DFT results

FrLaO₂ [P6₃/mmc, No. 194] by HSE06 hybrid DFT -> calculated E_g^dir 4.132 eV, G_VRH 29.73 GPa, E_Hill 78.07 GPa, elastic stiffness c11 153.5 GPa, elastic stiffness c12 57.58 GPa, elastic stiffness c13 29.00 GPa
ordered In₀.₄Ga₀.₆As₀.₈Sb₀.₂ [I-4m2, No. 119] by r2SCAN meta-GGA -> lowest zone-center optical phonon frequency (negative if imaginary) 35.48 cm-1, lattice thermal conductivity (κ_xx + κ_yy + κ_zz)/3 at 300 K 10.21 W/(m·K), κ_lat ⊥ c at 300 K 12.30 W/(m·K), average lattice thermal conductivity of the isotopically pure crystal at 300 K 10.32 W/(m·K)
Mg4CdZnO6 [P-3m1] by SevenNet-0+D3(BJ) (machine-learned potential) -> elastic stiffness c44 64.67 GPa, Poisson's ratio (Voigt–Reuss–Hill average) 0.289, longitudinal sound velocity v_l (polycrystalline) 7.025 km s⁻¹, transverse elastic wave velocity in the polycrystal 3.825 km s⁻¹, elastic-constant Debye temperature T_D 588.1 K
As₂Ba₂Sr [P-3m1, No. 164], (0001) biaxial strain, ε_∥ = +1.5%, ε_⊥ = 0 by HSE06 hybrid DFT -> calculated energy gap 0.94 eV
Br₂Cl₄Rb₂Ti [I4/mmm, No. 139], (001) biaxial strain, ε_∥ = +2.4%, ε_⊥ = 0 by HSE06 hybrid DFT -> mean nearest-neighbour distance 2.688 Å, d_min(Cl–first shell) 2.337 Å, distance from Cl to its farthest first-shell neighbor 2.337 Å
ordered Sn₀.₂₅Si₀.₇₅ [P3m1, No. 156] by PET-MAD-S 1.6 (machine-learned potential) -> lattice thermal conductivity (κ_xx + κ_yy + κ_zz)/3 at 300 K 49.15 W/(m·K), κ_lat ⊥ c at 300 K 57.35 W/(m·K), c-axis lattice thermal conductivity at 300 K 32.74 W/(m·K), average lattice thermal conductivity of the isotopically pure crystal at 300 K 56.05 W/(m·K)
AlBiGaP [P3m1, No. 156], at the lattice parameters of GaAlPSb by HISS+SOC (remark: doubtful: the gap is so narrow that the bands may be crossed or inverted) -> calculated energy gap 0.09 eV
LaZn2Al2 [I4/mmm] by r2SCAN meta-GGA -> density of electronic states g(E) within roughly 0.2 eV on either side of the Fermi level 0.286 states/eV per atom, Drude plasma energy ħω_p averaged over directions 4.848 eV, bare in-plane plasma frequency ω_p,ab 5.246 eV, intraband plasma frequency ω_p (E ∥ c) 3.932 eV, ρ × λ (directional average) 16.95 10⁻¹⁶ Ω m², product of resistivity and electron mean free path in the ab plane 15.27 10⁻¹⁶ Ω m²
BaNiSn2Ge [I4mm] by r²SCAN+rVV10 -> average volume per atom 23.4 Å³ per atom
AsGe₂LaPt [I4mm, No. 107] by DFT (PBEsol) -> average volume per atom 20.0 Å³ per atom
ordered Ga₂Sb₀.₅P₀.₅Bi [I-4, No. 82] by MACE-MPA-0 (machine-learned potential) (remark: without LO-TO splitting) -> maximum zone-center phonon frequency (no LO-TO splitting) 318 cm-1
AlBaGaS₄ [P4/nbm, No. 125] by DFT (PBEsol) -> average volume per atom 24.9 Å³ per atom
NiCo2Ga3 [P4/mmm] by HSE06 hybrid DFT -> average volume per atom 11.7 Å³ per atom
Rh4Ni [I4/m], at 10 GPa by SG4 -> density of electronic states g(E) within roughly 0.2 eV on either side of the Fermi level 1.409 states/eV per atom
GaLa₂MgN [P4/mmm, No. 123] by AM05 -> density of electronic states g(E) within roughly 0.2 eV on either side of the Fermi level 0.386 states/eV per atom
BaPtSe6 [P-1] by HSEsol -> calculated energy gap 1.13 eV